DFT results

The (100) surface plane of Ga1 In2 P1 Sb2 [#119] (4.4 Å thin film) was studied in hybrid DFT (HSE06), where its electron affinity equals 3.70 eV.
Within HSE12, the (100) surface plane of I4 In2 Sr1 [#12] (6.1 Å thin film) is found to have an electron affinity of 2.90 eV.